Calculations on a free-standing 2D crystal of ScSbSeTe₂ (R3m) (1 ML) with vdW-DF-C09 yield a formation enthalpy of -0.72 eV/atom.

Calculations on TaMoS₂Te₂ (P6̄m2) with DFT (LDA) yield an electronic DOS in a window of about ±0.4 eV centered on the Fermi energy of 0.541 states/eV per atom.